First-principles data

a free-standing (100) film of 6 cation layers cut from antipolar orthorhombic (Pbca) Hf0.5Zr0.5O2, indexed on a 10.0 × 5.2 × 5.1 Å cell, Hf and Zr in alternate planes, at +3% biaxial strain, bare / r2SCAN+rVV10 (remark: not checked against measurements) / effective coordination number in cation layer 1 from the surface, averaged over both faces 5.1 / effective coordination number in cation layer 2 from the surface, averaged over both faces 6.8 / effective coordination number in cation layer 3 from the surface, averaged over both faces 6.8
Ni(CH3C(O)CHC(CH2)O) adsorbed on Ni/Si-terminated NiSi(010) (axes b < a < c) / rev-vdW-DF2 / shortest Ni–Si bond length between adsorbate and surface 2.22 Å / shortest Ni(adsorbate)–Ni(surface) bond length 2.49 Å / shortest C–Si bond length between adsorbate and surface 1.96 Å / shortest O–Si bond length between adsorbate and surface 1.72 Å / shortest C–Ni bond length between adsorbate and surface 2.16 Å / shortest O–Ni bond length between adsorbate and surface 2.14 Å
CHCCHCC on the (110) surface of molybdenum / r2SCAN+rVV10//rev-vdW-DF2 (remark: the same calculation in rev-vdW-DF2 missed its lab check) / energy of formation from CH4(g) and H2(g) 4.64 eV
oxygen vacancy with incorporated sulfur near the interface between amorphous Al2O3 and the amorphous InGaZnO4 beneath it, d_int = 2.4 Å (in a-InGaZnO4, from interface #1) / TASK (remark: one site in one model; the glass itself may hold the carrier; includes a wider rearrangement of the stack; the same calculation in HSE06 missed its lab check) / (+4/0) charge transition level above the VBM of amorphous InGaZnO4 0.80 eV / (+2/0) charge transition level above the VBM of amorphous InGaZnO4 0.75 eV
F-covered α-cristobalite SiO2(101) (F coverage = 4.9 nm⁻²), C atom (bonded to 3 H and Al; one of 2 alike) of intact adsorbed AlMe2Cl, adsorption density 0.61 nm⁻² / r2SCAN on r2SCAN+rVV10 geometries / Bader charge on C in the ground state -0.76 e / final-state Bader charge of C, including the core-hole charge -1.38 e / Bader electron gain ΔN of the adsorbate in response to core ionization (overestimates the transferred charge) 0.04 / initial-state C 1s CLS range over like atoms (max − min) 0.06 eV
gaseous SnH3(NHMe), name: trihydrido(methylamido)tin / ωB97M-V without VV10//ωB97X-D3(BJ) / dipole moment 0.77 D
Ge(OH)2F-SiH3 + CH3C(O)OOH reaction in water (Ge-Si bond oxidation, cluster model of SiGe), 3 extra explicit H2O, [etchant] = 1 M, multistep oxidation pathway / ωB97M-V/C-PCM//B3LYP-D4 (remark: this method missed its lab check; a lower path may exist; ωB97M-V's barriers for Ge and SiGe are far above those from measured etch rates) / ΔG‡ at 25 °C (maximum rise in G from the reactants or any prior minimum) 77.4 kJ mol⁻¹ / decadic logarithm of the Eyring–Polanyi rate per bond in s⁻¹ at 25 °C with etchant at 1 mol dm⁻³ -0.8
clean In2O3(111), bixbyite (D5_3) structure, top In atom (originally bonded to 5 O) carrying 1 SCH3 (the surface has 1 H on its O atoms), 1.78 nm² surface cell / r2SCAN+rVV10 (remark: a state may be metastable) / net Bader charge on the In atom 1.82 e / total net charge on the ligands (Bader) -0.50 e / outward atomic displacement of In 0.20 Å / shortest In–surface bond length 2.14 Å / remaining back-bond count of the In atom to the surface 5
gaseous MgF(OH), name: fluoro(hydroxo)magnesium / B2GP-PLYP-D3(BJ)//ωB97X-D3(BJ) (remark: not checked against measurements) / IP_vert 11.32 eV / adiabatic ionization energy (AIE) 10.84 eV / vertical EA 0.13 eV / EA (adiabatic) 0.49 eV / vertical electron detachment energy of the anion 1.08 eV
a 4-layer stack of MoSi2N4 in AbBcBbA BcCaCcB AbBcBbA BcCaCcB stacking, sites lettered from the bottom, anions in capitals / rev-vdW-DF2 (remark: not checked against measurements) / lattice constant set equal to that of the freestanding monolayer 2.903 Å / layer-layer binding energy per vdW interface 22.92 meV/Å^2 / potential step (top vacuum minus bottom vacuum) 136.0 mV / vertical 2D polarization (up is positive) 1.204 pC/m
a-InGaZnO (In:Ga:Zn = 4:1:1), In atom (bonded to 5 O and 1 H; to 6 O without the defect; 2.25 Å from the defect) at an O vacancy holding one H (charge +1; as H on metal; the missing O was bonded to 3 In and 1 Zn; nearest metals In at 2.0 Å, In at 2.2 Å, Zn at 2.3 Å, In at 2.4 Å and Zn at 3.2 Å) / r2SCAN (remark: such values missed their lab check, which had only other elements; a learned potential made the glass; the sign means little, as η is near 1) / ¹¹⁵In quadrupole coupling C_Q (eQV_zz/h) -248 MHz / quadrupolar asymmetry parameter η_Q 0.99
NHN* → NH* + N* on Cu(111) / r2SCAN+rVV10//rev-vdW-DF2 (remark: the same calculation in rev-vdW-DF2 missed its lab check) / E_a from the adsorbed reactant 1.05 eV
gas-phase reaction RuH2(CO)4 → RuH(CO)4 + H / CCSD(T)//PBE0-D3(BJ) (remark: not checked against measurements) / bond strength as the dissociation enthalpy at T = 298 K 312.7 kJ mol⁻¹
one absorbed water molecule (undissociated or split into a hydroxyl pair) in an amorphous oxide with cation ratio In:Ga:Zn = 1:2:1, at a site beside a void where it rests at charge 0 as two hydroxyls, with O bonded to Ga at 1.88 Å, In at 2.18 Å, and O bonded to Ga at 1.90 Å, In at 2.33 Å / DD-PBE0 (remark: a learned potential made the glass; not checked against measurements, and a related check on crystals missed; one site in one model) / dissociation energy ΔE_diss (intact molecule → two hydroxyls) -0.68 eV
aqueous complex formation ([Mn(NH3)(H2O)6]^2+ + NH3 = [Mn(NH3)2(H2O)4]^2+ + 2 H2O) / r2SCAN-D4/SMD//B3LYP-D4 with no outer waters (remark: the same calculation in ωB97M-V/SMD missed its lab check; the method's mean absolute error on like measurements is 8.8 log units) / binding constant expressed as log10 K at 25 °C 7.6
the aqueous oxidation of the Si-Ge bond of SiF3-GeH3 (a cluster model of SiGe) by HO2⁻, 3 further explicit waters, etchant at 1 mol/L, multistep oxidation / LC-ωPBE-D3(BJ)/SMD//B3LYP-D4 (remark: this method missed its lab check; ωB97M-V's barriers for Ge and SiGe are far above those from measured etch rates) / ΔG‡ at 25 °C (maximum rise in G from the reactants or any prior minimum) 62.6 kJ mol⁻¹ / decadic logarithm of the Eyring–Polanyi rate per bond in s⁻¹ at 25 °C with etchant at 1 mol dm⁻³ 1.8